Computed values

## CrFeTe2 [Imm2]
PET-OMat-S (machine-learned potential) results
G_Hill: 29.49 GPa
Hill Young's modulus EH: 71.32 GPa
polycrystalline Poisson's ratio ν (Hill average): 0.209
vL (polycrystal): 3.340 km s⁻¹
aggregate shear-wave velocity VS: 2.026 km s⁻¹
Debye temperature from elastic constants: 241.7 K

## orthorhombic LaYZr₂O₇ [No. 74]
SevenNet-0+D3(BJ) (machine-learned potential) results
G_Hill: 78.18 GPa
Hill Young's modulus EH: 202.1 GPa
Γ-point frequency of the computational cell's topmost phonon branch: 744.2 cm^-1
polycrystalline Poisson's ratio ν (Hill average): 0.293
vL (polycrystal): 6.851 km s⁻¹
aggregate shear-wave velocity VS: 3.710 km s⁻¹

## trigonal ordered Ga₀.₅Al₀.₅Bi [No. 156]
optB88-vdW results
G_Hill: 20.56 GPa
Hill Young's modulus EH: 51.93 GPa
single-crystal elastic constant C11: 66.87 GPa
single-crystal elastic constant C12: 25.63 GPa
single-crystal elastic constant C13: 16.27 GPa
single-crystal elastic constant C33: 78.47 GPa

## monoclinic ordered LaAl₀.₅Ga₀.₅O₃ [No. 12]
r2SCAN+D3(BJ) results
G_Hill: 60.08 GPa
Hill Young's modulus EH: 163.7 GPa
Γ-point frequency of the computational cell's topmost phonon branch: 757.1 cm^-1
mixing energy relative to LaGaO₃ and LaAlO₃ in the Imma structure: 3.722 meV per atom
polycrystalline Poisson's ratio ν (Hill average): 0.362
vL (polycrystal): 6.328 km s⁻¹

## monoclinic ScVB₂ [No. 11]
PET-OMat-S (machine-learned potential) results
G_Hill: 139.5 GPa
Hill Young's modulus EH: 326.9 GPa
polycrystalline Poisson's ratio ν (Hill average): 0.172
vL (polycrystal): 8.892 km s⁻¹
aggregate shear-wave velocity VS: 5.599 km s⁻¹
Debye temperature from elastic constants: 826.0 K

## orthorhombic Li₉Bi₂Sb [No. 71]
SevenNet-l3i5+D3(BJ) (machine-learned potential) results
G_Hill: 17.78 GPa
Hill Young's modulus EH: 47.04 GPa
Γ-point frequency of the computational cell's topmost phonon branch: 381.8 cm^-1
mixing energy relative to Li₃Bi and Li₃Sb in the Fm-3m structure: 1.286 meV per atom
polycrystalline Poisson's ratio ν (Hill average): 0.323
vL (polycrystal): 3.763 km s⁻¹

## Fe4Cu2PtNi [Amm2]
PET-OMat-S (machine-learned potential) results
G_Hill: 65.93 GPa
Hill Young's modulus EH: 174.4 GPa
Γ-point frequency of the computational cell's topmost phonon branch: 265.6 cm^-1
mixing energy relative to Fe₆PtNi and Cu₆PtNi in the P-6m2 structure: -1.405 meV per atom
polycrystalline Poisson's ratio ν (Hill average): 0.323
vL (polycrystal): 4.965 km s⁻¹

## monoclinic SnGe₃Si₈ [No. 8]
GFN1-xTB (tight binding) results
G_Hill: 35.60 GPa
Hill Young's modulus EH: 92.77 GPa
polycrystalline Poisson's ratio ν (Hill average): 0.303
hardness (Vickers, empirical estimate): 5.376 GPa
vL (polycrystal): 6.139 km s⁻¹
aggregate shear-wave velocity VS: 3.264 km s⁻¹

## rhombohedral GaAlSe₃ [No. 155]
DFT (PBE) results
remark: doubtful
G_Hill: 27.06 GPa
Hill Young's modulus EH: 71.77 GPa
single-crystal elastic constant C11: 113.9 GPa
single-crystal elastic constant C12: 58.28 GPa
single-crystal elastic constant C13: 38.48 GPa
single-crystal elastic constant C33: 121.1 GPa

## orthorhombic ordered InP₀.₈As₀.₂ [No. 44]
DFT (PBE) results
G_Hill: 30.14 GPa
Hill Young's modulus EH: 77.23 GPa
polycrystalline Poisson's ratio ν (Hill average): 0.281
hardness (Vickers, empirical estimate): 4.551 GPa
vL (polycrystal): 4.554 km s⁻¹

## orthorhombic ordered Ta₀.₂₅Nb₀.₇₅O₂ [No. 65]
SevenNet-l3i5 (machine-learned potential) results
G_Hill: 67.84 GPa
Hill Young's modulus EH: 185.5 GPa

## monoclinic LaTi₃Si₄ [No. 6]
PET-OMAD-S (machine-learned potential) results
G_Hill: 53.65 GPa
Hill Young's modulus EH: 136.4 GPa
polycrystalline Poisson's ratio ν (Hill average): 0.272